NaCeSe2 [R-3m]; GGA-PBE; bulk modulus B: 33 GPa